- Pt2 Sc1 Si1 (Cmcm, #63): LDA (remark: doubtful: it includes the strain energy of another functional's geometry) heat of formation -1.17 eV per atom
- YZrZn2 (P4/mmm): MACE-MPA-0 (machine-learned potential) heat of formation -0.29 eV per atom
- alpha′-Ag₃In: PBEsol heat of formation -0.06 eV per atom
- Mo1 Nb1 Pt4 (Pmmm, #47): PBEsol heat of formation -0.57 eV per atom